First-principles data

* LiRhBi (Pnma): r2SCAN+rVV10 volume 19.4 A^3/atom